Calculated properties

gaseous WHF⁺, quartet, cation of: fluorohydridotungsten by ωB97X-D3(BJ) -> interatomic distance d(W-H) 1.683 Å, interatomic distance d(W-F) 1.783 Å, θ(F–W–H) 116 deg
Nb(CO)2* dissociation to Nb(CO)* + CO* on NbSi2(10-12)-Si by rev-vdW-DF2 (remark: this method missed its lab check; the barrier may be too low, as DFT didn't follow the whole path) -> activation energy from the adsorbed reactant 0.61 eV
amorphous SiO2 surface at a coverage of 4.1 OH per nm², C atom (in a molecule with no bond to the surface; bonded to 3 H and C) of intact adsorbed EtI, coverage 0.69 per nm² by r2SCAN+rVV10 (remark: one small patch, and a learned potential made the glass; the surface is metastable, as it has a lower form) -> min. C-H bond distance 1.09 Å, maximum bond distance r_max(C–H) 1.10 Å, C–C bond length 1.50 Å, height along the surface normal, measured from the adsorbate-free slab's topmost heavy atom -1.2 Å
the reaction CO* → C* + O* on Ni(111) by RPBE//rev-vdW-DF2 (remark: not checked against measurements) -> reaction energy E_rxn, non-interacting separate adsorbates 1.51 eV
Ge-doped rocksalt Al0.75Sc0.25N with Ge on 6.25% of cation sites and charge-compensating cation vacancies on 2.08%, stress-free, one quasi-random Al32Sc12Ge3N48 cell by r2SCAN+rVV10 (remark: not checked against measurements) -> unit-cell dimension a 4.178 Å
gaseous Ni(CO)3(PF3)⁻, doublet, anion of: tricarbonyl(trifluorophosphine)nickel by ωB97X-D3(BJ) -> center–ligand internuclear distance R(Ni–C) 1.794 Å, interatomic distance d(Ni-P) 2.271 Å, θ_C-Ni-C 115 deg, smallest carbon–nickel–phosphorus angle 102 deg, max. bond angle C-Ni-P 106 deg
ZrC (Fm-3m), (110) surface, 16.7 Å slab, with a stepped cut in a cell of 4.71 × 6.66 Å, for the outermost C atom by r2SCAN meta-GGA -> Bader effective charge Q -1.83 e, minimum C-Zr distance 2.2 Å
Si–O bond cleavage in Si(OSiH3)F2-OSiH3 (a cluster model of SiO2) by aqueous NH2OH attacking through its O atom, 3 further explicit waters, etchant at 1 mol/L, associative path by LC-ωPBE-D3(BJ)/SMD//B3LYP-D4 (remark: this method missed its lab check) -> ΔG‡ at 25 °C (maximum rise in G from the reactants or any prior on- or off-path minimum) 46.5 kJ mol⁻¹, log10(k_Eyring/s⁻¹) per bond at 25 °C with 1 mol/L etchant 4.7
CaPtSi (Pnma), r2SCAN structure, axes b < a < c by PBEsol + Boltzmann transport with a constant relaxation time (remark: the same calculation in r2SCAN missed its lab check on Hall coefficients for a constant mean free path; a component's sign depends on the scattering that is assumed) -> ordinary low-field Hall coefficient RH for B ∥ a at 295 K (negative for electrons) 3.38 ×10⁻¹⁰ m³/C, low-field Hall coefficient R0 for H ∥ b at T = 295 K -2.61 ×10⁻¹⁰ m³/C, weak-field ordinary Hall constant at 295 K for a c-axis field (positive if hole-like) 1.33 ×10⁻¹⁰ m³/C, directionally averaged low-field Hall coefficient R0 at T = 295 K 0.700 ×10⁻¹⁰ m³/C
hydroxylated m-HfO2(-111), OH_t = 2.3 nm⁻² and OH_br = 2.3 nm⁻² (t = terminal, br = bridging), reaction O-H* + AlEt3 → O-AlEt2* + C2H6 (first ligand exchange), 1.31 nm² cell by r2SCAN+rVV10 (remark: other bonds change too) -> Al-O bond length of the newly formed bond in the product 1.79 Å
gas-phase dissociative ionization e⁻ + In(allyl)Me2 → In(allyl)Me + CH3⁺ + 2 e⁻ by r2SCAN-D4//ωB97X-D3(BJ) (remark: not checked against measurements) -> thermodynamic threshold energy at 0 K 12.50 eV
LaLuO3 perovskite, (001) film at +2% biaxial strain, space group P21/m, pseudocubic axes a ≤ b by r2SCAN+rVV10 (remark: this method missed its lab check; r2SCAN+rVV10 missed a lab check of how strain shifts anatase's soft mode) -> frequency of the a-polarised soft phonon 77 cm⁻¹, polar soft-mode frequency ωSM along b 77 cm⁻¹, soft-mode frequency ωs in the c direction 126 cm⁻¹, soft-mode fraction of the ionic dielectric constant along a 0.14, fractional soft-mode contribution to ε_ion along b 0.18, Δε_soft/ε_ion along c 0.21
hydrolytic cleavage of the silicon–carbon bond in Si(OH)3-CH(SiH3)2 (a molecular model for SiC or SiCO) by liquid water, 3 further explicit waters, in pure water, associative path by LC-ωPBE-D3(BJ)/SMD//B3LYP-D4 (remark: this method missed its lab check; the change with temperature is unreliable) -> log10 of the Eyring rate constant per bond (s⁻¹) in pure water at 80 °C -12.5, log10 of the Eyring rate constant per bond (s⁻¹) in pure water at 160 °C -9.4
perovskite (SrTiO3)_8 containing 4 substitutional Zr at Ti positions, one quasi-random cell, stress-free, space group Cc, pseudocubic axes a ≤ b ≤ c by DFT-LDA (remark: not checked against measurements; the cell is polar, so this may be a frozen ferroelectric's response; omits the quantum motion that keeps real SrTiO3 non-polar; includes local shifts around the defects) -> ionic polarisation (point-charge model, formal valences) 12.8 μC/cm2
first transition state in the aqueous cleavage of the Si-N bond of Si(NH2)3-N(SiH3)2 (a cluster model of silicon nitride) by water (helped by ethylenediamine), 3 further explicit waters, etchant at 1 mol/L, associative path; at this point: Si-O forms and H transfer by ωB97M-V/SMD//B3LYP-D4 -> Si-N Wiberg bond order (bond to the leaving group) 0.66, IAO partial charge of the central Si 1.69 e, leaving N atom charge (IAO) -1.32 e, Wiberg bond order (WBO) of the forming silicon–oxygen bond 0.41
GaN, boron-vacancy pair (B_Ga–V_Ga), net spin 2 μB at charge -1 and 1 μB at charge -2 by HISS (remark: such values missed their lab check) -> vertical emission energy for recombination of a conduction band electron with the defect in charge state -1 1.04 eV, vertical defect-to-conduction-band transition energy, initial charge -2 2.48 eV, vertical emission energy for radiative hole capture at charge state -2 1.58 eV, vertical photoionization energy for hole emission from charge state -1 3.01 eV
an O vacancy near the interface of amorphous HfO2 on amorphous In2O3, 1.6 Å into the amorphous In2O3 from interface 2, total charge +1, reaction: H in the O vacancy → the vacancy + H on a nearby anion by HISS (remark: one path at one site in one model; an end point may not be fully relaxed; the products have a lower arrangement; not checked against measurements) -> reverse barrier 0.51 eV, energy change of the reaction (products minus reactants) 0.48 eV
gaseous Ta(OEt), name: ethoxotantalum by ωB97M-V//ωB97X-D3(BJ) -> Ta 5d AO contribution to the excess-electron MO (optimized anion) 86 %, weight of the relaxed anion's excess-electron orbital outside the span of the occupied free-atom shells 11 %, root-mean-square orbital radius r_rms of the excess electron (relaxed anion) 1.7 Å
the gas-phase dissociation WCl2⁻ → WCl⁻ + Cl by ωB97M-V//ωB97X-D3(BJ) (remark: not checked against measurements; a ground state's spin is unsure) -> dissociation energy at 0 K 5.02 eV
reaction Cu(hfac)* → Cu* + hfac* on Cu(111), hfac: hexafluoroacetylacetonate by RPBE//rev-vdW-DF2 -> activation energy from the adsorbed reactant 1.07 eV
Ru(CH2CHCH2)(a) → Ru(CH2CHCH)(a) + H(a) on the Ru(0001) facet by harmonic transition-state theory on optB88-vdW//rev-vdW-DF2 (remark: the same calculation in rev-vdW-DF2 missed its lab check on barriers) -> log10(k1/s⁻¹), forward step, T = 200 °C 7.8, log10(k1/s⁻¹), forward step, T = 300 °C 8.5, log10(k1/s⁻¹), forward step, T = 400 °C 9.0, log10 of the reverse rate coefficient in s⁻¹ per surface site at 300 °C, for unit coverages of the reacting species 7.6
Mg in place of Al paired with O in place of N at the 180° domain wall on (11-20) in wurtzite AlN, the armchair inversion boundary, charge 0, defect at (0.333, 0.667, 0) and (0.333, 0.667, -0.5) of the non-polar parent's cell, one defect per 107 Å² of wall, wall moving held flat by PBEsol on r2SCAN+rVV10 geometries (remark: not checked against measurements) -> easier-direction activation barrier for a domain-wall step across the defect 1.486 eV, activation energy of the single wall step that crosses the defect, taken in the harder direction 1.756 eV, overall energy barrier for the domain wall to pass the defect, easier direction 1.961 eV, overall barrier to wall passage through the defect, higher-barrier direction 2.433 eV, pristine-wall migration barrier for the same area of wall 1.873 eV
a-SiN:H with 20 at.% H (Si44N62H26 model), reaction Si-H + NH3 → Si-NH2 + H2 of one molecule with one Si-H bond, at one 1.48 Å bond picked for a low transition state, with the attacked Si bonded to H at 1.48, N at 1.72, N at 1.73 and N at 1.75 Å, and the leaving H to 1 Si, with the molecule beside it, before it reacts by r2SCAN+rVV10 (remark: the glass is a bond-switching model) -> net atomic charge on the attacked Si (Bader) 3.01 e, QTAIM charge of the leaving H atom -0.68 e, Bader charge of the molecule-derived N -1.40 e, net atomic charge of the transferred H from Bader analysis 0.44 e
InAs (F-43m), intrinsic stacking fault on (111), under 2% tensile biaxial strain in the plane by PBEsol on r2SCAN geometries -> potential energy offset for electrons across the fault, cation-face side minus anion-face side 0.035 eV